Computed values

Within DFT-r2SCAN, ZrIrAuIn (F$\bar{4}$3m) is found to have an energy of formation of -0.52 eV/atom.

BaCuBiTe$_{3}$ (P2$_{1}$/m) was studied in DFT-PBEsol, where its energy of formation equals -0.68 eV/atom.

Al3InSb2Bi2 (Fmm2) was studied in DFT-r2SCAN, where its energy of formation equals -0.13 eV/atom.

Within PET-OMat-S+D3(BJ) (machine-learned potential), CsBaP (P4/nmm) is found to have an energy of formation of -0.67 eV/atom.

Sc$_{2}$TiNb$_{3}$Mo$_{3}$Ga$_{3}$ (Cmm2) was studied in PET-OMAD-S (machine-learned potential), where its energy of formation equals -0.29 eV/atom.

Within DFT-PBEsol, IrNiSi$_{4}$ (R$\bar{3}$m) is found to have an energy of formation of -0.50 eV/atom.

BaSrZn2Ge2 (P-3m1) was studied in DFT-r2SCAN, where its energy of formation equals -0.61 eV/atom.

Within rMS-RPBEl, BaSrZn$_{4}$ (P6/mmm) (remark: doubtful: it includes the strain energy of another functional's geometry) is found to have an energy of formation of -0.17 eV/atom.

Within DFT (LDA), Ni$_{3}$Cu$_{2}$Ge (Cmmm) (remark: doubtful: it includes the strain energy of another functional's geometry) is found to have an energy of formation of -0.18 eV/atom.

Mg2SSe (P-4m2) was studied in rSCAN (remark: doubtful: it includes the strain energy of another functional's geometry), where its energy of formation equals -1.16 eV/atom.

Rb$_{2}$SrCd$_{2}$S$_{4}$ (C2/m) was studied in DFT-r2SCAN, where its energy of formation equals -1.40 eV/atom.

Fe2CoPtNi2 (P4mm) was studied in DFT-PBEsol, where its energy of formation equals -0.01 eV/atom.